Calculated properties

Within r2SCAN, Mn-for-Co substitution at the fluorite CoSi2 Σ3 (112)[1-10] STGB (Co substitutional site, 2.2 Å off the boundary plane, 1 solute/1.04 nm²) (remark: not checked against measurements) is found to have an impurity segregation energy with respect to a substitutional lattice site in bulk CoSi2 (negative if bound) of -0.29 eV.
Within HSE06 on r²SCAN geometries, an H atom (of a hydroxyl; nearest O at 0.996 and 1.68 Å; its O has In at 2.24 Å (which has 6 O), In at 2.28 Å (6 O), In at 2.34 Å (6 O)) at interstitial H (charge +1; as a hydroxyl; nearest metals Zn at 2.4 Å, In at 2.5 Å, In at 2.6 Å, In at 2.7 Å and In at 3.0 Å) in non-crystalline In–Ga–Zn oxide with [In]:[Ga]:[Zn] = 5:1:6 (remark: such values missed their lab check, which had only other elements; a learned potential made the glass; the structure isn't a minimum in HSE06) is found to have a ²H quadrupolar coupling constant (C_Q) of 0.202 MHz and an EFG tensor asymmetry of 0.01.